First-principles data

Ba3CaLa2N4 (Pm) by r²SCAN => minimum first-shell coordination distance d_min of La 2.619 Å, largest La–ligand distance in the first coordination shell 2.763 Å
Sr2LaTaO6 (C2/m) by HSE06 => minimum first-shell coordination distance d_min of La 2.366 Å, largest La–ligand distance in the first coordination shell 2.410 Å
La4Rh2Cu3Au (Cm) by PBEsol => minimum first-shell coordination distance d_min of La 2.809 Å, largest La–ligand distance in the first coordination shell 3.347 Å
LaMoN3 (P21/m) by HSE06 => minimum first-shell coordination distance d_min of La 2.449 Å, largest La–ligand distance in the first coordination shell 2.533 Å
Ba2La2O5 (P21/c) by r²SCAN => minimum first-shell coordination distance d_min of La 2.260 Å, largest La–ligand distance in the first coordination shell 2.621 Å
La8P4Se2S (C2/m) by r²SCAN => minimum first-shell coordination distance d_min of La 2.937 Å, largest La–ligand distance in the first coordination shell 3.046 Å
La7YO12 (Pm) by HSE06 => minimum first-shell coordination distance d_min of La 2.324 Å, largest La–ligand distance in the first coordination shell 2.852 Å